{"compound": "PbAs2O6", "space_group": "P-31m", "method": "r2SCAN", "me* (DOS) [mₑ]": 0.38, "effective density of states at the conduction band edge at 300 K [cm^-3]": 5.8e+18, "energy separation to the next conduction band [eV]": 2.07, "hole eff. mass [mₑ]": 0.65, "density of states effective mass of holes [mₑ]": 1.1, "effective density of states in the valence band at 300 K [cm^-3]": 2.9e+19}
{"compound": "LiBaGdS3", "space_group": "Cmcm", "method": "r2SCAN", "me* (DOS) [mₑ]": 0.56, "effective density of states at the conduction band edge at 300 K [cm^-3]": 1.1e+19, "energy offset of the next same-spin conduction band [eV]": 0.53, "hole eff. mass [mₑ]": 1.2, "density of states effective mass of holes [mₑ]": 2.0, "effective density of states in the valence band at 300 K [cm^-3]": 7e+19}
{"compound": "C11H6ClN4O3Re", "space_group": "P-1", "method": "r2SCAN+rVV10", "me* (DOS) [mₑ]": 4.4, "effective density of states at the conduction band edge at 300 K [cm^-3]": 2.3e+20, "energy separation to the next conduction band [eV]": 0.05, "density of states effective mass of holes [mₑ]": 16, "effective density of states in the valence band at 300 K [cm^-3]": 1.7e+21, "E(VB) − E(VB−1) [eV]": 0.02}
{"compound": "Fr3KTe2O8", "space_group": "P-3m1", "method": "r2SCAN", "me* (DOS) [mₑ]": 0.51, "effective density of states at the conduction band edge at 300 K [cm^-3]": 9.2e+18, "energy separation to the next conduction band [eV]": 0.89, "hole eff. mass [mₑ]": 7.1, "density of states effective mass of holes [mₑ]": 9.0, "effective density of states in the valence band at 300 K [cm^-3]": 6.8e+20}
{"compound": "Rb2TaSeCl5", "space_group": "I4mm", "method": "r2SCAN+rVV10", "me* (DOS) [mₑ]": 3.9, "effective density of states at the conduction band edge at 300 K [cm^-3]": 2e+20, "energy separation to the next conduction band [eV]": 0.41, "hole eff. mass [mₑ]": 1.5, "density of states effective mass of holes [mₑ]": 2.7, "effective density of states in the valence band at 300 K [cm^-3]": 1.1e+20}
{"compound": "RbIn2Sn2Br7", "space_group": "Imm2", "method": "r2SCAN+rVV10", "me* (DOS) [mₑ]": 1.2, "effective density of states at the conduction band edge at 300 K [cm^-3]": 3.1e+19, "energy separation to the next conduction band [eV]": 0.04, "hole eff. mass [mₑ]": 0.46, "density of states effective mass of holes [mₑ]": 1.7, "effective density of states in the valence band at 300 K [cm^-3]": 5.8e+19}
{"compound": "C16H16F3NO4", "space_group": "P-1", "method": "r2SCAN+rVV10", "me* (DOS) [mₑ]": 7.6, "effective density of states at the conduction band edge at 300 K [cm^-3]": 5.3e+20, "energy separation to the next conduction band [eV]": 0.15, "hole eff. mass [mₑ]": 32, "density of states effective mass of holes [mₑ]": 14, "effective density of states in the valence band at 300 K [cm^-3]": 1.3e+21}
{"compound": "cobalt(II) metavanadate", "space_group": "C2/c", "method": "r2SCAN+U", "me* (DOS) [mₑ]": 6.3, "effective density of states at the conduction band edge at 300 K [cm^-3]": 4e+20, "energy offset of the next same-spin conduction band [eV]": 0.00, "absolute energy difference between the majority- and minority-spin conduction band edges [eV]": 0.03, "hole eff. mass [mₑ]": 9.2, "density of states effective mass of holes [mₑ]": 8.4}
{"compound": "CrPaZrO6", "space_group": "P-31c", "method": "r2SCAN+U", "me* (DOS) [mₑ]": 2.6, "effective density of states at the conduction band edge at 300 K [cm^-3]": 1.1e+20, "energy offset of the next same-spin conduction band [eV]": 0.19, "absolute energy difference between the majority- and minority-spin conduction band edges [eV]": 0.58, "hole eff. mass [mₑ]": 3.6, "density of states effective mass of holes [mₑ]": 4.3}
{"compound": "CuMg14ZnO16", "space_group": "P4/mmm", "method": "r2SCAN", "me* (DOS) [mₑ]": 5.0, "effective density of states at the conduction band edge at 300 K [cm^-3]": 2.8e+20, "energy offset of the next same-spin conduction band [eV]": 3.18, "hole eff. mass [mₑ]": 5.6, "density of states effective mass of holes [mₑ]": 6.1, "effective density of states in the valence band at 300 K [cm^-3]": 3.8e+20}
{"compound": "CrF3·3H2O", "space_group": "R3m", "method": "r2SCAN+U+rVV10", "me* (DOS) [mₑ]": 7.5, "effective density of states at the conduction band edge at 300 K [cm^-3]": 5.1e+20, "energy offset of the next same-spin conduction band [eV]": 0.00, "absolute energy difference between the majority- and minority-spin conduction band edges [eV]": 0.70, "hole eff. mass [mₑ]": 17, "density of states effective mass of holes [mₑ]": 11}
{"compound": "Cs2AcNpSe4", "space_group": "P2/m", "method": "r2SCAN+rVV10", "me* (DOS) [mₑ]": 0.50, "effective density of states at the conduction band edge at 300 K [cm^-3]": 8.9e+18, "energy offset of the next same-spin conduction band [eV]": 0.05, "absolute energy difference between the majority- and minority-spin conduction band edges [eV]": 0.22, "hole eff. mass [mₑ]": 0.85, "density of states effective mass of holes [mₑ]": 1.1}